First-principles data

MACE-MPA-0 (machine-learned potential) run on Sc10MnRu [P-1] finished: formation energy = -0.08 eV atom⁻¹
PET-OMAD-S (machine-learned potential) run on tetragonal YAg2Si2 (yttrium silver silicide) [#139] finished: formation energy = -0.48 eV atom⁻¹
rSCAN run on trigonal ScBiO3 (scandium bismuth oxide) [#164] (remark: doubtful: it includes the strain energy of another functional's geometry) finished: formation energy = -2.43 eV atom⁻¹
PBEsol run on rhombohedral RhCu6 intermetallic [#166] finished: formation energy = 0.05 eV atom⁻¹
r2SCAN run on zinc-blende ZnS [#216] finished: formation energy = -0.98 eV atom⁻¹ [expt.: formation enthalpy = -205.98 kJ/mol (298 K, more stable of two crystalline forms)]
rev-vdW-DF2 run on monoclinic Pt2TiSe4Te2 [#8] finished: formation energy = -0.56 eV atom⁻¹
r2SCAN run on orthorhombic Ni3Li intermetallic [#25] finished: formation energy = 0.05 eV atom⁻¹
rev-vdW-DF2 run on triclinic Au2CuAlTe4 (gold copper aluminum telluride) [#1] (remark: doubtful: it includes the strain energy of another functional's geometry) finished: formation energy = -0.11 eV atom⁻¹